[HSE06 on r2SCAN geometries] Si3Ge (P-4m2) with B on 2.08% of the Si sites (7.5×10²⁰ cm⁻³), ordered alloy, periodic array of neutral dopants, site beside 4 Si, at the undoped r2SCAN lattice, site symmetry -42m, no spin-orbit coupling (remark: this method missed its lab check; another form is close in energy, and other methods may prefer it): m_opt,c of the pristine host under rigid-band hole doping to the same carrier concentration = 0.347 m_e, conductivity effective mass perpendicular to c for the undoped host with rigid bands at the same hole concentration = 0.349 m_e
[ωB97M-V//ωB97X-D3(BJ)] gaseous RuI(CO)4, name: tetracarbonyliodoruthenium: root-mean-square radius of the orbital emptied on vertical ionisation = 2.0 Å
[r2SCAN-D4//ωB97X-D3(BJ)] gas-phase DEA pathway of VO(NH₂) with VO⁻ as the ionic fragment and NH₂ as the neutral fragment (remark: not checked against measurements): 0 K thermochemical limit for the reaction = 2.32 eV
[PBEsol on rescaled r2SCAN geometries] CoSi [P2₁3, #198], point defect Va_{Co} (q = 0), referenced to elemental Co (remark: not checked against measurements): formation energy = 1.63 eV
[PBEsol ΔSCF on r2SCAN+rVV10 geometries] hydroxyl-terminated wurtzite ZnO(0001) with bridging OH at a surface density of 5.6 nm⁻², surface Zn atom (bonded to 4 O; 1.3 Å below the adsorbate-free surface's top heavy atom; one of 3 alike) beside the adsorbed product of the step O-ZnEt* + O3 → O-Zn(CH2CH2-OOOH)* (earlier: ZnEt2 binds at O-H and loses Et as C2H6), θ = 0.92 nm⁻² (remark: its lab check passed, but had no case like this; the slab has an unscreened polarization field; the slab's own field lowers the top's lines by roughly 0.2 eV against the substrate's; its calibration, in a metal, may not carry over; the product may have lower forms): EB(Zn 2p3/2) (adsorbate-free surface E_vac = 0, calibrated to one experimental line) = 1024.34 eV
[DD-PBE0 on HSE06 geometries] diamond cubic Si, Oᵢ-Pt_{Si}, charge +1, spin 1/2, about Cs symmetry, nucleus: Si with 1 Pt at 2.33 Å and 3 Si at 2.35 to 2.37 Å, 2.33 Å from the atom with the most spin (remark: probably depends on the cell's size; the isotropic part lacks core polarization): ²⁹Si Fermi contact term = -16.3 MHz, anisotropic ²⁹Si hyperfine constant b (A∥ = a + 2b) = -13.1 MHz
[scalar-relativistic r2SCAN] two-atom system of uncharged Y and Tc in free space, lowest-energy electronic solution found: highest occupied orbital eigenvalue εH at 0.3 Å = -1.28 eV, highest occupied orbital eigenvalue εH at 0.35 Å = -2.73 eV, highest occupied orbital eigenvalue εH at 0.4 Å = -1.18 eV, highest occupied orbital eigenvalue εH at 0.45 Å = -3.09 eV, highest occupied orbital eigenvalue εH at 0.5 Å = -3.26 eV, highest occupied orbital eigenvalue εH at 0.6 Å = -3.31 eV
[r2SCAN+rVV10] hydroxylated monoclinic ZrO2(-111), with 4.5 bridging OH per nm², surface O atom (bonded to 3 Zr, and to Cl of the adsorbate; 0.8 Å below the adsorbate-free surface's top heavy atom) beside reacted ClF3 (split into ClF (on O) and 2 × F (on Zr)), coverage 0.75 per nm² (remark: other products may be lower): shortest O-Zr bond distance = 2.31 Å, longest O-Zr bond distance = 2.45 Å, surface–adsorbate O–Cl bond length = 1.78 Å
[RPBE//rev-vdW-DF2] CH₂CHCHC on a tetragonal MoSi₂(110) surface terminated by both Mo and Si atoms (remark: the same calculation in rev-vdW-DF2 missed its lab check): formation energy relative to CH₄(g) and H₂(g) = 4.91 eV
[harmonic transition-state theory on optB88-vdW//rev-vdW-DF2] F-transfer step from adsorbed BF₃ to the Rh(111) surface, BF₃* → BF₂* + F* (remark: the same calculation in rev-vdW-DF2 missed its lab check on barriers): log10 of the forward rate coefficient in s⁻¹ at 200 °C = 0.7, log10 of the forward rate coefficient in s⁻¹ at 300 °C = 2.6, log10 of the forward rate coefficient in s⁻¹ at 400 °C = 3.9, lg(k_rev/s⁻¹) at 300 °C, site-normalised, unit coverages = 11.2, log10 of the reactive uptake coefficient per gas-surface collision at T = 300 °C = -9.7
[LAK on r2SCAN geometries] amorphous multicomponent oxide with In, Ga and Zn cations in a mole ratio of 2:1:2, O atom (bonded to 1 In, 1 Ga and 2 Zn; to 1 In, 1 Ga and 3 Zn without the defect; 3.38 Å from the defect) at an O vacancy (charge 0; the missing O was bonded to 1 In and 2 Ga; nearest metals Ga at 1.6 Å, Ga at 1.6 Å, In at 2.7 Å, Ga at 3.2 Å and Zn at 3.3 Å) (remark: such values missed their lab check; a learned potential made the glass): NQCC C_Q for ¹⁷O = 2.48 MHz
[r2SCAN ΔSCF on r2SCAN+rVV10 geometries] Mo(110), with half a layer of O in threefold hollows (2×1), C atom (in C8H10O2Ru; bonded to O and Ru, and to 3 Mo of the surface) of reacted tricarbonyl(2,3-dimethylbutadiene)ruthenium (split into C8H10O2Ru (on Mo and O) and CO (on Mo)), coverage 0.89 per nm² (remark: not checked against measurements; other products may be lower): C 1s XPS chemical shift vs. C bonded to O and Ru in the free Ru(dmbd)(CO)₃ molecule, corrected by adding the bare surface's work function = -2.94 eV, initial-state part of the C 1s shift (relative to C bonded to O and Ru in gaseous Ru(dmbd)(CO)3, after adding the adsorbate-free surface's work function) = 0.68 eV, final-state (screening) part of the C 1s shift (relative to C bonded to O and Ru in gaseous Ru(dmbd)(CO)3, after adding the adsorbate-free surface's work function) = -3.62 eV
[PBEsol on r2SCAN+rVV10 geometries] a free-standing (-111) film of 2 cation layers cut from monoclinic (P21/c) HfO2, with 4 H2O taken up on each face per 44 Å² cell (remark: not checked against measurements; some molecules are loosely bound and turn easily; sensitive to the arrangement of H): absolute vacuum-level difference between the two surfaces = 0.00 eV
[RPBE//r2SCAN+rVV10] initially bare NiSi(010), in the setting Pnma, whose b is the shortest axis, after adsorbing 7.1 I per nm², reaction HI(g) → I(surface) + 1/2 H2(g), 1.13 nm² cell (remark: not checked against measurements; a rebuilt layer, which a real surface needn't reach; the starting surface has a lower form): average reaction energy from zero to this coverage = -0.84 eV
[PBE0-D3(BJ) on r2SCAN+rVV10 geometries] amorphous InGaZnO4, reaction In-O + H2O → In-OH + H-O of one molecule with one In-O bond, at one 2.12 Å bond picked for a low transition state, with the attacked In bonded to 6 O, and the leaving O to 1 Zn and 2 In at angles of 116° and 138° to the bond (remark: barely checked against measurements; a learned potential made the glass; other bonds change too; probably about 0.2 eV too low, to judge by coupled cluster on molecules; the search is unsure in glasses with a metal; the attacked bond doesn't fully break): ΔE‡ (relative to the separated gas molecule and glass) = -0.08 eV
[r2SCAN-D4//ωB97X-D3(BJ)] gas-phase dissociation Sc(vinyl)Cl2 → Sc(vinyl)Cl + Cl (remark: not checked against measurements): energy required to break the bond at T = 0 K = 5.34 eV
[LAK + Landauer transport] hcp Ru(0001) / 7 atomic planes of Ta-terminated WC-type TaN(0001) / hcp Ru(0001) junction, bottom layer first, near-coincidence cell with 16, 13 and 16 surface unit cells, strain no more than 1.4%, twist angles between neighbouring crystals' close-packed directions θ1 = 14°, θ2 = 14° (remark: the same calculation in r2SCAN missed its lab check on sharp joins of pure metals; an idealized interface): Sharvin-corrected specific resistance = 39.7 fΩ m², mean reflection coefficient for electrons = 98.5 %, conductance per area from the Landauer formula = 0.02482 ×10¹⁵ S/m²
[PBEsol ΔSCF on HSE06 geometries] amorphous Al2O3 on amorphous In3GaZn2O8, Zn atom (bonded to 4 O at 1.89 to 2.01 Å; 6.5 Å into the amorphous In3GaZn2O8 from the interface) in a stack (remark: atoms' shifts narrowly missed their lab check; one small model of the interface): Zn 2p chemical shift from the average binding energy in the bulk-like region of the amorphous In₃GaZn₂O₈ = -0.23 eV, initial-state Zn 2p core-level shift with respect to the average line position inside the a-In₃GaZn₂O₈ = -0.28 eV, final-state part of the Zn 2p CLS (vs. a-In₃GaZn₂O₈ interior mean) = 0.05 eV
[rev-vdW-DF2] SbI₃ on the bare copper (111) surface, coverage 1.14 per nm², reacted: split into Sb (on Cu) and 3 × I (on Cu), 3 I-Sb bonds opened (remark: the same calculation in r2SCAN+rVV10 missed its lab check): reactive adsorption energy relative to the gas-phase molecule (negative = exothermic) = -4.36 eV
[r²SCAN] bixbyite In₂O₃, point defect Va_{O}, charge +2, atom: O with 4 In at 2.13 to 2.33 Å, 2.6 Å from the defect: O Bader charge q (ground state) = -1.26 e, change in O Bader charge relative to the perfect crystal = 0.03 e
[ωB97X-D3(BJ)] gaseous PdCl2, name: palladium dichloride: harmonic frequency ω_2 (of 4 modes, lowest first) = 60 cm⁻¹, harmonic frequency ω_3 (of 4 modes, lowest first) = 360 cm⁻¹, harmonic frequency ω_4 (of 4 modes, lowest first) = 429 cm⁻¹
[r2SCAN+rVV10] amorphous Al2O3, reaction Al-O + CH3OH → Al-OCH3 + H-O of one molecule with one Al-O bond, at one 1.77 Å bond picked as typical, with the attacked Al bonded to 5 O, and the leaving O to 3 Al at angles of 127° and 130° to the bond, in the product (remark: a learned potential made the glass; other bonds change too; the molecule splits at another bond first): QTAIM charge of the attacked Al center = 2.49 e, leaving O Bader charge = -1.48 e, Bader charge on the O atom of the molecule = -1.43 e, AIM charge on the hydrogen atom being transferred = 0.63 e
[HSE06 (partly with r2SCAN force constants) + T-matrix and Boltzmann transport] 3C-SiC [F-43m], Pt on C's site, neutral (remark: the same calculation in r2SCAN missed its lab check; rough, as it's largely extrapolated to long waves; from a small supercell, whose images affect the defect strongly): lattice thermal conductivity κL (300 K, 1e21 defects/cm³) = 38.3 W/mK
[transition-state theory on r2SCAN+rVV10] dried a-SiO₂ with strained, exposed Si sites and 1.4 free OH/nm², MoO2Cl2 adsorbed on a full inhibitor layer of butanethiol (bound by BuSH → C4H9S* + H*; 0.7 per nm²), 1.45 nm² supercell, gas pressure 10 Pa (remark: not checked against measurements; one patch of a glass that a learned potential made; the slab has a lower form; with estimated vibrations): log10 of the equilibrium fractional coverage by the intact molecule at 400 °C, ignoring reactions = -7.9